Simulation summary

1. VMoSi3Ge in Cm: HSE12 density of states within about 0.4 eV of the Fermi level 0.256 states/eV per atom, energy of mixing from VMoSi4 and VMoGe4 in the C2/m structure 18.03 meV/atom
2. Ca4LaYN4 in P2/m, #10: LDA density of states within about 0.4 eV of the Fermi level 0.213 states/eV per atom
3. ScRuCo2C in P4/mmm, #123: PBEsol+SOC density of states within about 0.4 eV of the Fermi level 0.581 states/eV per atom, largest spin moment on one atom 0.530 μB, largest orbital moment on one atom, in size 0.008 μB
4. CrS2 in Pa-3, #205: LDA density of states within about 0.4 eV of the Fermi level 0.355 states/eV per atom, spin polarisation near the Fermi level -56.40 %, largest spin moment on one atom 2.209 μB
5. LiIn3Mn4Sn4 in I4mm, #107: HSE06 density of states within about 0.4 eV of the Fermi level 0.267 states/eV per atom, spin polarisation near the Fermi level 0.75 %, largest spin moment on one atom 4.443 μB
6. Pt8AgAu in P2/m, #10: HSE06 density of states within about 0.4 eV of the Fermi level 0.879 states/eV per atom, highest zone-centre vibration of the computed cell 211.8 cm⁻¹
7. Sc4Au6LiCu in I4mm: r2SCAN density of states within about 0.4 eV of the Fermi level 0.339 states/eV per atom
8. sudovikovite (PtSe2): r2SCAN+D3(BJ) density of states within about 0.4 eV of the Fermi level 0.204 states/eV per atom, highest zone-centre vibration of the computed cell 228.5 cm⁻¹
9. Cd3In2GaBi3S3 in Cm, #8: r2SCAN+D3(BJ)+SOC density of states within about 0.4 eV of the Fermi level 0.054 states/eV per atom
10. Ti3ZnCu2Ga6 in C2/m: r2SCAN density of states within about 0.4 eV of the Fermi level 0.342 states/eV per atom, highest zone-centre vibration of the computed cell 300.7 cm⁻¹, energy of mixing from TiZnGa2 and TiCuGa2 in the P4/mmm structure -8.858 meV/atom
11. L12 TiPd3: r2SCAN+rVV10 density of states within about 0.4 eV of the Fermi level 0.793 states/eV per atom
12. CrMo2Pd6Zn3 in Cmmm, #65: PBEsol (remark: not the ground state) density of states within about 0.4 eV of the Fermi level 0.600 states/eV per atom, spin polarisation near the Fermi level 24.89 %, shear modulus (Hill average) 85.93 GPa, Young's modulus (Hill average) 223.1 GPa, largest spin moment on one atom 2.784 μB, Poisson's ratio (Hill average) 0.298
13. ScZrRu2 in I4/mmm, #139: PBEsol density of states within about 0.4 eV of the Fermi level 0.505 states/eV per atom
14. HfTaPt10 in C2/m, #12: r2SCAN density of states within about 0.4 eV of the Fermi level 0.700 states/eV per atom
15. Y4Ti4Sn3Ge in I4mm: HSE03 density of states within about 0.4 eV of the Fermi level 0.499 states/eV per atom, spin polarisation near the Fermi level -11.66 %, largest spin moment on one atom 0.915 μB
16. Y2VFeO2Se4 in C2/m, #12: HISS (remark: doubtful: the cell isn't fully relaxed) density of states within about 0.4 eV of the Fermi level 0.035 states/eV per atom, spin polarisation near the Fermi level 59.72 %, largest spin moment on one atom 1.637 μB, energy of mixing from YVOSe2 and YFeOSe2 in the C2/m structure -3.949 meV/atom
17. Ta2MoWS8 in P1, #1: r2SCAN (remark: doubtful: the cells may differ in a second way, such as a distortion that only some of them made, so their differences needn't come from the stated change) density of states within about 0.4 eV of the Fermi level 0.395 states/eV per atom
18. Zr3CuAu2Ga3Sn3 in P-1, #2, -1% (010) biaxial strain: MS-PBEl density of states within about 0.4 eV of the Fermi level 0.403 states/eV per atom
19. Mn2Ni3Cu in P4/mmm, on the lattice of Mn2Pd3Cu: LDA density of states within about 0.4 eV of the Fermi level 0.985 states/eV per atom, largest spin moment on one atom 3.352 μB
20. Ru5Ge in P2/m, #10: LDA density of states within about 0.4 eV of the Fermi level 1.069 states/eV per atom
21. CaCdCu4O6 in Pmm2, #25: r2SCAN density of states within about 0.4 eV of the Fermi level 0.282 states/eV per atom, highest zone-centre vibration of the computed cell 612.0 cm⁻¹, energy of mixing from CaCu2O3 and CdCu2O3 in the Pmmn structure 1.362 meV/atom
22. LiSrCuCl3F3 in P1, #1: LDA (remark: not the ground state) density of states within about 0.4 eV of the Fermi level 0.355 states/eV per atom, spin polarisation near the Fermi level -23.93 %, largest spin moment on one atom 0.778 μB
23. Ti2AlAg in P4/mmm: HSE06 density of states within about 0.4 eV of the Fermi level 0.846 states/eV per atom, highest zone-centre vibration of the computed cell 304.3 cm⁻¹, energy of mixing from TiAl and TiAg in the P4/mmm structure 1.638 meV/atom
24. Cd2Sn4Se5Te in P3m1, #156, using the Pb2Sn4Se5Te cell parameters: PBEsol density of states within about 0.4 eV of the Fermi level 0.112 states/eV per atom